Computed values

compound; symmetry; theory; result
SrAcAlS4; P21/m; r2SCAN+rVV10; "electron effective mass at 2° from the c axis 0.51 m_e; electron effective mass along [010] 0.71 m_e; effective electron mass at 2° to the a* axis 0.83 m_e"
NiAl₂; I4/mcm; DFT (r2SCAN); "Ni 3d partial density of states at the Fermi level per eV per Ni atom 0.32; Al 3p partial density of states at the Fermi level per eV per Al atom 0.26"
Mg₈AgAu₂; Immm; DFT (r2SCAN); "CIELAB lightness L* 87; CIELAB a* -3; b* -2; metric chroma C*_ab 4"
Au2SiTe3; Cc; r2SCAN+rVV10 shifted to the HSE06 gap; "refractive index in the long-wavelength limit 3.63; high-frequency relative permittivity 13.2; index of refraction at 589 nm 4.76; long-wavelength Δn 0.405; birefringence Δn at 589 nm 0.749; absorption threshold for vertical transitions at α = 1 μm⁻¹ 1.44 eV"
SrY2Ir2; I4/mmm; DFT (r2SCAN); "unscreened plasma energy of the conduction electrons 2.68 eV; smallest eigenvalue of the unscreened plasma frequency tensor 2.62 eV; lowest bulk plasmon energy 11.86 eV; solar absorptance of an opaque sample 52 %; T_vis of a 10 nm film 31 %; hyperbolic window width 0.00 eV"
Ag2Ga3Al4; C2/m; DFT (r2SCAN); "reflectance (λ = 450 nm) 83 %; reflectance (λ = 550 nm) 81 %; reflectance (λ = 633 nm) 83 %; reflectance (λ = 650 nm) 84 %"
TlNpS₂F; P2₁/m; r2SCAN+rVV10; "closest Np–F contact distance 2.10 Å; closest Np–S contact distance 2.67 Å; closest Tl–F contact distance 2.84 Å"
Mg2Zr3PdPt2Al; Amm2; DFT (r2SCAN); resistivity–mean free path product along the worst axis 32.2 ×10⁻¹⁶ Ω m²
CsBr₄; P2₁/c; DFT (r2SCAN); band gap E_g neglecting spin-orbit coupling (r2SCAN) 2.33 eV
Os(NH₃)₄(NO)Cl₃; I4mm; r2SCAN+rVV10; "electron density-of-states effective mass 12 m_e; N_c at 300 K 1e+21 per cm³; E_CB2 − E_CB1 0.00 eV; effective mass of a hole (m*_h) 9.0 m_e; hole density-of-states effective mass 6.8 m_e; effective valence band density of states (300 K) 4.5e+20 per cm³"
Ca₂Ag₃ZnGa₄; P4̄m2; DFT (r2SCAN); "absorption cross section per particle volume (C_abs/V) for a small sphere immersed in water, 400 to 700 nm 29 μm²/μm³; absorption cross section per particle volume (C_abs/V) for a small sphere immersed in water, 700 to 1350 nm 3.6 μm²/μm³"
Cs₂CuI₈; P1̄; r2SCAN+rVV10; "closest Cu–I contact distance 2.58 Å; nearest-neighbour spacing d(I–I) 2.92 Å; closest Cs–I contact distance 3.82 Å"